With r2SCAN, we obtain for a Zn atom (bonded to 4 O; 3.44 Å from the defect) (the lower in shift of 2 such) at interstitial H (charge -1; as H on metal; nearest metals Ga at 1.6 Å, In at 2.1 Å, Zn at 2.9 Å, Zn at 3.4 Å and Zn at 3.4 Å) in amorphous In-Ga-Zn oxide (In:Ga:Zn = 1:2:1) (remark: not checked against measurements; a learned potential made the glass; usually not the lowest form at this charge; includes a lasting rearrangement of the glass; without the cell's charged background, about 0.2 eV higher per unit of positive charge; with the core hole its sign may differ) an initial-state Zn 1s core-level binding energy shift relative to the Zn average in the defect-free film of -0.22 eV and an initial-state Zn 1s core-level shift (CLS) from the same atom's binding energy in the pristine structure of -0.22 eV.
Calculations on the band of the Si-N stretch of NH2 bonded to Si (mixed with the motion of the slab's own bonds; the higher in wavenumber of 2 such; 2 modes per cell) at the reacting site after the step N-H* + SiMe3(NMe2) → N-SiMe3* + HNMe2 on amorphous Si3N4 with 4.3 NH2 and 4.3 NH per nm² (1.2 nm² cell) with r2SCAN+rVV10 (remark: such values missed their lab check in r2SCAN+rVV10; one small patch, and a learned potential made the glass; the product may have lower forms) yield an ω_harm (intensity-weighted mean) of 859 cm-1 and a harmonic wavenumber with deuterium substituted for hydrogen of 818 cm-1.
With r2SCAN on HSE06 geometries, we obtain for a zinc-on-silicon substitution in beta-SiC (3C polytype, charge 0, spin 1, about C3v symmetry, nucleus: Zn with 4 C at 1.96 to 2.09 Å, part of the defect, 2.08 Å from the atom with the most spin) (remark: the isotropic part lacks core polarization) an a_iso(⁶⁷Zn) of -37.1 MHz and an axial hyperfine parameter b(⁶⁷Zn) (where A∥ = a + 2b) of -5.63 MHz.
Calculations on a single N adatom on monolayer 1T-HfS2 with PBEsol (remark: the same calculation in r2SCAN+rVV10 missed its lab check on barriers; the adatom is metastable, as it's lower once it enters or rearranges the surface; it may sink or react before it hops) yield a ΔE_hop, easy direction of 1.307 eV.
With PBEsol, we obtain for an SnS-type monolayer of Sn2STe (Sn and S above, Sn and Te below) (with no polar displacement, on the polar form's lattice) (remark: not checked against measurements) an E_tot w.r.t. the polar form of 102.32 meV per 4-atom cell.
Calculations on an N atom (in C2H6N; bonded to 2 C, and to Si of the surface) of reacted Zr(NMe2)4 (split into C6H18FN3Zr (with F from the slab, on O and Si) and C2H6N (on Si)) on α-cristobalite SiO2(101) with 4.9 F per nm² (coverage 0.61 per nm²) with PBEsol ΔSCF on r2SCAN+rVV10 geometries (remark: not checked against measurements; other products may be lower) yield a N 1s core-level shift relative to N bonded to 2 C and Zr in gas-phase Zr(NMe2)4 of 2.21 eV.
With PBE0-D3(BJ)//ωB97X-D3(BJ), we obtain for the gas-phase ligand exchange InH2F + SiH4 → InH3 + SiH3F (remark: not checked against measurements) an enthalpy of reaction at 298 K of -43.5 kJ/mol.
With HSE06 (relaxed in HSE06), we obtain for F on O's site in amorphous In-Ga-Zn oxide (In:Ga:Zn = 5:1:6) (mean over sites) (remark: a learned potential made the glass; not checked against measurements; some of the neutral vacancies are shallow in r2SCAN, and may ionise in a larger cell) a Fermi level, counted upwards from the conduction band minimum, at which the ion takes two electrons and parts into a neutral O vacancy and a distant ion (charge +1) of 0.57 eV.
Calculations on the reaction C=C + HBr → C(Br)-CH of one molecule with one C=C bond in hydrogenated amorphous carbon (a-C:H, 36 at.% H, C96H54 cell) (at one 1.35 Å bond picked for a low transition state, with the attacked C bonded to 1 H and 2 C, and the double bond's other C to 1 H and 2 C at angles of 118° and 125° to the bond, in the product) with r2SCAN+rVV10 (remark: the glass is a bond-switching model) yield a Bader effective charge of the C being attacked of 0.00 e, a Bader charge of the double bond's other C of 0.03 e, a Bader charge q of the Br from the incoming molecule of -0.19 e and a Bader charge on the transferred H atom of 0.02 e.
With r2SCAN+rVV10, we obtain for an antiparallel bilayer of boron phosphide with its upper layer shifted 1/6 of the cell's long diagonal from Ab Ac stacking (sites lettered from the bottom, anions in capitals, Ab Ba is at 1/3) (remark: not checked against measurements) an energy relative to Ab Ba stacking of -5.82 meV per unit cell and a vertical distance between the nearest atomic planes of adjacent layers of 3.971 Å.
With G0W0@ωB97X-D3(BJ)//ωB97X-D3(BJ), we obtain for gaseous AlCl3(CO) (name: carbonyltrichloroaluminium) a negative of the energy of occupied level 1 relative to vacuum, counted from the highest, degenerate levels grouped of 11.7 eV.
Calculations on CH2OH on Ir(211) in the presence of preadsorbed EtCp (1.6 ligands/nm²) (slab cell with a surface area of 1.82 nm²) with rev-vdW-DF2 (remark: this method missed its lab check on clean surfaces; an adsorbed state may be short-lived; the clean surface's cell may differ in width) yield an E_ads − E_ads(clean surface), positive if weaker of 0.23 eV.
Calculations on an O atom (bonded to 3 Ga at 1.82 to 1.91 Å) in amorphous Ga-Zn oxide (Ga:Zn = 2:1) (defect-free, quenched sample 7) with r2SCAN with semicore states (remark: such values missed their lab check; a learned potential made the glass) yield an oxygen-17 quadrupolar coupling C_Q of 6.08 MHz.
Calculations on a shorted thin-film capacitor of wurtzite-structured Zn0.67Mg0.33O(0001) with N-terminated VN(111) as top and bottom electrodes (8-cation-layer film, minority cations ordered in zigzag chains, rocksalt VN electrodes strained to the film lattice, monodomain with sharp interfaces, at the contact where P points toward the electrode) with r2SCAN+rVV10 (remark: not checked against measurements; an electrode reconstructed) yield a distance between the film's outermost cation plane and the first electrode plane of 1.94 Å, a buckling of the first electrode layer of 0.04 Å, an areal charge density σ of the nearer electrode half from Bader analysis of -4.05 e/nm², a ⟨q_Bader⟩ of the film's outermost O atoms of -1.37 e and a max. height of film O above the film's terminating cation layer of -0.64 Å.
Calculations on B on Ge's site next to P on Ge's site in diamond-cubic Ge (Fd-3m) (at the measured lattice, charge 0, C3v symmetry, local vibrational mode: the 3rd highest of 4, 2-fold degenerate) with r2SCAN yield a fractional contribution of the defect's phosphorus atom to the kinetic energy of the mode of 0.76, a fraction of the mode's kinetic energy on a Ge atom 2.46 Å from the defect's P atom (largest fraction among 3 such atoms) of 0.05, a fraction of the mode's kinetic energy on a Ge atom 2.46 Å from the defect's P atom (2nd largest fraction among 3 such atoms) of 0.05 and a squared amplitude of the normalised mass-weighted eigenvector on a Ge atom 2.46 Å from the defect P, 3rd largest of 3 such values of 0.05.
Calculations on Si-substituted GaSb (F-43m, 3.12% Si occupancy on the Sb site, 5.5×10²⁰ cm⁻³) (ordered doping with neutral centers, lattice parameters constrained to undoped r2SCAN+rVV10 values, excluding spin-orbit coupling) with LAK on r2SCAN geometries (remark: not checked against measurements) yield a VBM position above EF in the charged, jellium-compensated undoped cell with the same hole count of 0.254 eV.
Calculations on a lanthanum-on-aluminum substitution paired with a germanium-on-aluminum substitution in corundum (Al2O3) (charge +2, spin 1/2, about C1 symmetry, nucleus: Al with 6 O at 1.78 to 2.03 Å, 1.99 Å from the atom with the most spin) with PBEsol on HSE06 geometries yield a ²⁷Al quadrupolar coupling constant of -5.31 MHz and a spin-up minus spin-down electron count in the atom's Voronoi cell of -0.005 electrons.
Calculations on one impact of a neutral 25 eV Xe atom on bare Si(100) p(2x2) slab with tilted dimers (normally incident on a substrate at 0 K, aimed 0.1 Å off the outermost silicon atom, along a line 0.10 Å from top-layer silicon and 1.82 Å from silicon 1.4 Å beneath the top) with r2SCAN+rVV10 on r2SCAN geometries (remark: not checked against measurements; the slab is thin for this impact; not converged with the k-mesh; one trajectory, not a mean) yield a total-energy difference, final state (relaxed slab, departed species at rest) minus initial state (undisturbed slab, free projectile) of 6.01 eV.
With r2SCAN+rVV10, we obtain for the etch step (*C)2(*CH)CH + HF(g) → (*C)2CHF + *CH2 (HF breaking the C-C dimer bond) on C(100)-(2×1) diamond surface bearing two H per surface dimer, one on each atom (A_cell = 1.01 nm²) a length of the newly formed C–F bond in the product of 1.44 Å and a length of the newly formed C–H bond in the product of 1.07 Å.
Calculations on a cobalt-on-titanium substitution in rutile TiO2 (P42/mnm) (net magnetization 2 μB (q = +1), 1 μB (q = 0)) with r2SCAN (remark: one charge is never the lowest (negative U); the same atoms are lower as another defect; one charge would lose its carrier to a band; depends on the cell's size; the host itself traps this carrier about as well; this method missed its lab check) yield a (+/0) level relative to the valence band maximum of -0.05 eV and a (+/0) level's depth below the conduction band minimum of 2.27 eV.
Calculations on the reaction Ru(CH2CHCHCH2)(PhEt)* → Ru(PhEt)* + CH2CHCHCH2* on Ru(10-15) precovered with 11.8 H per nm² (1.69 nm² cell, PhEt: ethylbenzene) with harmonic transition-state theory on r2SCAN+rVV10//rev-vdW-DF2 (remark: the same calculation in rev-vdW-DF2 missed its lab check on clean surfaces' barriers; may be too fast, as any rise to the separated fragments isn't counted) yield a log10 of the reactive sticking probability at 300 °C, assuming no blocking by the layer of 0.0.
With r2SCAN+rVV10, we obtain for an m-Hf0.5Zr0.5O2 (110) slab in vacuum (P21/c, 8 cation layers) (alternating Hf and Zr planes, 1 × (2 N substituted for 3 O) per 38 Å² cell on each surface) (remark: the same calculation in HSE06 missed its lab check; the k-mesh can miss a band edge) a bulk-referenced IP of the surface with the higher vacuum energy of 6.13 eV and a bulk-referenced ionization potential on the side with the lower vacuum level of 5.82 eV.
With transition-state theory on r2SCAN+rVV10, we obtain for the reaction B-C + CH3OH → B-OCH3 + H-C of one molecule with one B-C bond in amorphous SiBCN with 8% H (modelled as Si28B24N54C8H10) (at one 1.53 Å bond picked for a low transition state, with the attacked B bonded to 2 N and 1 C, and the leaving C to 2 B and 2 Si at angles of 86°, 113° and 129° to the bond) (remark: not checked against measurements; the glass is a bond-switching model; this glass's gap and easiest reactions may be those of defects; may be several orders of magnitude too high; no tunnelling or back reaction) a log10 of the reaction rate constant k in s⁻¹ at 25 °C, starting from the molecular precursor state beside the bond of -11.8 and a common logarithm of the rate per bond in s⁻¹ at sorption equilibrium with 1 bar of gas at 25 °C of -12.8.
With PBEsol on HSE06 geometries, we obtain for Cd on Si's site in zinc-blende SiGe (F-43m) (an ordered alloy, charge -1, spin 1/2, about Cs symmetry, nucleus: Si with 4 Ge at 2.40 Å, 5.95 Å from the atom with the most spin, mean of 2 alike) (remark: sensitive to the k-mesh) a spin-up minus spin-down electron count in the atom's Voronoi cell of 0.015 electrons.
With r2SCAN on r2SCAN+rVV10 geometries, we obtain for a Wulff-shaped particle of tetragonal (P42/nmc) HfO2 (chemical potential of water -1.0 eV, referenced to the energy of a free H2O molecule at 0 K, from bulk and surface energies alone) (remark: the same calculation in r2SCAN+rVV10 missed its lab check; rough under about 2 nm) an equivalent sphere diameter below which it is more stable than the monoclinic (P21/c) phase (at that phase's density) of 0.60 nm.
With LAK on r2SCAN geometries, we obtain for an O atom (bonded to 4 Zn; to 3 Zn without the defect; 3.35 Å from the defect) at an O vacancy holding one H (charge -1; as H on metal; the missing O was bonded to 1 In and 3 Zn; nearest metals Zn at 1.7 Å, Zn at 1.9 Å, In at 2.1 Å, Zn at 2.6 Å and Zn at 2.9 Å) in amorphous InZnO_x (In/Zn = 1/5) (remark: such values missed their lab check; a learned potential made the glass; it may ionize in a larger cell; metals trap two of the electrons, and in HSE06 such forms are almost never as stable as charge +1) an oxygen-17 quadrupolar coupling C_Q of -2.64 MHz.
With HSE06 on r2SCAN+rVV10 geometries, we obtain for a bilayer of GaSe-type Ga2SSe (S-Ga-Ga-Se from the bottom) on PtSe2 in AbC BaaB stacking (stacking listed bottom to top, anions in uppercase, layers strained to a common in-plane lattice constant) (remark: not checked against measurements) a valence band edge position EV relative to E_vac above the slab (at 0.22 of the path from Γ to M) of -5.798 eV, a share of the VBM partial charge density in layer 1 from the bottom of 69 %, a share of the VBM partial charge density in layer 2 from the bottom of 31 %, a CBM with respect to the top-surface vacuum level (at 0.44 of the distance from Γ to M) of -3.859 eV, a share of the CBM partial charge density in layer 1 from the bottom of 97 % and a share of the CBM partial charge density in layer 2 from the bottom of 3 %.
With optB88-vdW on rev-vdW-DF2 geometries, we obtain for an ordered monolayer of the carboxylic acid C8H8O2 (R-COOH → RCOO* + ½ H2, R = benzyl) on bare Pt(111) surface (2-molecule cell, 4.28 molecules/nm²) (remark: not checked against measurements) a per-molecule reaction energy ΔEr (from the uncoated surface and gaseous reactant, ΔEr < 0 favorable) of -0.89 eV.
With r2SCAN+rVV10, we obtain for a free-standing (100) film of 6 cation layers cut from rutile (P42/mnm) SnO2 (2×1 cell, with 2 × (O replaced by 2 F) on each face per 30 Å² cell) (remark: not checked against measurements) an effective coordination number (ECN) in cation layer 1 from the surface, top and bottom averaged of 5.8, an effective coordination number (ECN) in cation layer 2 from the surface, top and bottom averaged of 6.0 and an effective coordination number (ECN) in cation layer 3 from the surface, top and bottom averaged of 6.0.
Calculations on a hydrogen interstitial defect paired with a tantalum-on-zirconium substitution in monoclinic ZrO2 (P21/c) (charge -1, spin 1/2, about C1 symmetry, nucleus: O with 3 Zr at 2.09 to 2.25 Å, 1 H at 2.17 Å and 1 Ta at 2.17 Å, 2.17 Å from the atom with the most spin) with r2SCAN on HSE06 geometries (remark: in a test radical the isotropic part was over 25% off the all-electron value) yield an isotropic part of the ¹⁷O hyperfine tensor of -0.16 MHz and a uniaxial hyperfine constant b of the oxygen-17 nucleus (A∥ = a + 2b) of -2.93 MHz.
With r2SCAN with semicore states, we obtain for an In atom (bonded to 6 O at 2.09 to 2.46 Å) in amorphous In2O3 (defect-free, quenched sample 7) (remark: such values missed their lab check, which had only other elements; a learned potential made the glass) a ¹¹⁵In quadrupolar coupling constant C_Q of -116 MHz.
Calculations on a chromium interstitial defect in monoclinic BiSbTe3 (P2/m) (alloy with ordered site occupancies) with r2SCAN+rVV10 yield a net atomic charge of Cr from Bader analysis, defect charge state +2 of 0.94 e and a net atomic charge of Cr from Bader analysis, defect charge state +1 of 0.83 e.